{"formula": "CaTa2O6", "sg": "Pnma", "xc": "DFT (r2SCAN)", "volumetric mass density [g/cm³]": 7.41, "formation energy ΔEcp relative to the most competing phases [meV atom⁻¹]": -29, "crystal binding energy relative to isolated atoms [eV atom⁻¹]": 7.18}
{"formula": "ScInB2O6", "sg": "R-3", "xc": "hybrid DFT (HSE06)", "calculated E_gap [eV]": 5.99}
{"formula": "AcSiS3", "sg": "P21/c", "xc": "r²SCANh", "ε∞": 5.13, "lowest zone-centre optical mode frequency [cm-1]": 57, "maximum zone-center phonon frequency with LO-TO splitting [cm-1]": 601}
{"formula": "SnSc3B", "sg": "Pm-3m", "case": "compare: elements", "xc": "DFT (LDA)", "calculated LDA band gap [eV]": 0.00}
{"formula": "CrKO3F", "sg": "P1", "xc": "HSE06 with spin-orbit coupling", "offset of the lowest direct bandgap above the fundamental bandgap (HSE06 hybrid functional with spin–orbit interaction) [eV]": 0.01, "spin–orbit lowering of the HSE06 gap Eg [eV]": 0.00}
{"formula": "Ga2Ni3Tm", "sg": "P6/mmm", "xc": "DFT (r2SCAN)", "bulk modulus K [GPa]": 144}
{"formula": "CuAg2SbSe4", "sg": "I-4", "xc": "DFT (r2SCAN)", "net magnetic moment μ [μB per atom]": 0.00}
{"formula": "AlCd2CuS4", "sg": "I-4", "xc": "a fit to the RPA's screening (on r²SCAN's bands)", "range-separation parameter μ [Å⁻¹]": 1.25}
{"formula": "Li5YS4", "sg": "Immm", "xc": "DFT (r2SCAN)", "net magnetic moment μ [μB per atom]": 0.00}
{"formula": "V2SiC", "sg": "P6_3/mmc", "xc": "DFT-PBEsol", "resistivity ρ at 300 K [micro-ohm cm]": 23.1}
{"formula": "6H-WFe2Ba3O9", "case": "double counting: following, bands: pbesol, kelvin: 600, wavelength: 633", "xc": "PBEsol+DMFT at 600 K with no U on the anions, paramagnetic, at long wavelengths", "long-wavelength index of refraction from dynamical mean-field theory": 2.237}
{"formula": "Zr3Ge", "sg": "P4_2/n", "xc": "DFT (r2SCAN)", "formation energy [eV atom⁻¹]": -0.60}
{"formula": "spinel In2ZnO4", "sg": "Fd-3m", "xc": "r²SCAN, harmonic", "min. optical phonon freq. at Γ (DFT-r2SCAN, neg. if imag.) [cm-1]": 80, "largest vibrational wavenumber at the Brillouin-zone centre (r2SCAN, LO shift omitted) [cm-1]": 596, "r2SCAN minimum phonon frequency ω_min over cell-doubling modes (< 0 if imaginary) [cm-1]": 72, "phonon ω_min (r2SCAN, negative if imaginary, else 0) [cm-1]": 0, "phonon cutoff frequency from r2SCAN [cm-1]": 596, "phonon DOS centroid (r2SCAN) [cm-1]": 320}
{"formula": "AlNi7", "sg": "Fm-3m", "xc": "DFT (r2SCAN)", "volumetric mass density [g/cm³]": 8.45, "formation energy ΔEcp relative to the most competing phases [meV atom⁻¹]": 23, "crystal binding energy relative to isolated atoms [eV atom⁻¹]": 4.71, "total DOS at the Fermi energy [per eV per atom]": 1.03}
{"formula": "Ti2GeSi3", "sg": "Amm2", "xc": "DFT (r2SCAN)", "volumetric mass density [g/cm³]": 4.77, "formation energy ΔEcp relative to the most competing phases [meV atom⁻¹]": 49, "crystal binding energy relative to isolated atoms [eV atom⁻¹]": 5.03, "total DOS at the Fermi energy [per eV per atom]": 0.24}
{"formula": "Th4Ni2C5", "sg": "Pmmm", "case": "(001) surface, no spin", "xc": "DFT (r2SCAN)", "E_surf [J m⁻²]": 1.34}